First-principles data

| formula | symmetry | method | remark | electron band mass [m_e] |
|---|---|---|---|---|
| orthorhombic Li$_{2}$H$_{6}$SO$_{3}$ | Amm2 | r2SCAN | - | 0.45 |
| tetragonal Bi$_{2}$Ca$_{5}$O$_{2}$ | P4/mmm | r2SCAN | - | 0.21 |
| Sr2ThAg2S5 | C2/m | r2SCAN | - | 0.60 |
| tetragonal ZnCdHg$_{2}$Te$_{4}$ | I$\bar{4}$ | mTASK | - | 0.07 |
| K2AlH5 | P4/mmm | PBEsol | - | 0.47 |
| MgPb4Te4Se | C2/m | r2SCAN | - | 0.20 |
| monoclinic ScAcLi$_{4}$Na$_{2}$P$_{4}$ | C2/m | PBEsol | doubtful | 0.47 |
| cubic BiRhYLi | F$\bar{4}$3m | TM | - | 0.92 |
| tetragonal CdCu$_{2}$Sr$_{2}$O$_{2}$Se$_{2}$ | I4/mmm | r2SCAN+rVV10 | - | 0.18 |
| trigonal BaSbAsO$_{6}$ | P312 | mBJ | - | 0.62 |
| Sc4Cu4O4SSe3 | P4mm | r2SCAN | - | 1.74 |
| rhombohedral YCsTeSe | R3m | TASK | - | 0.60 |
| trigonal ZnLiCsTe$_{2}$ | P3m1 | mBJ+SOC | - | 0.24 |
| trigonal NbSrSbO$_{6}$ | P312 | LMBJ | - | 1.20 |
| monoclinic Sn$_{2}$ZnMgSe$_{3}$Te | Cm | r2SCAN | doubtful | 0.22 |
| tetragonal MgCuAgSiTe$_{4}$ | I$\bar{4}$ | HSEsol | - | 0.16 |
| Ca2ScTaO6 | R-3 | MS0 | - | 0.83 |
| rhombohedral ZrBi$_{2}$CaO$_{6}$ | R$\bar{3}$ | SG4 | - | 0.59 |
| orthorhombic MgCa$_{2}$Te$_{3}$ | Cmcm | r2SCAN | doubtful | 0.71 |
| GaAl4Sb5 | I-4m2 | LDA | - | 0.16 |
| orthorhombic TaAl$_{2}$LiO$_{6}$ | Pnnm | PBEsol | - | 1.47 |
| rhombohedral ZrSc$_{2}$CaO$_{6}$ | R3 | PBEsol | - | 2.62 |
| Cu2HgSiSeS3 | Cm | GAM | - | 0.15 |
| cubic NbAlBa$_{2}$O$_{6}$ | Fm$\bar{3}$m | r2SCAN+D3(BJ)-ATM | doubtful | 1.07 |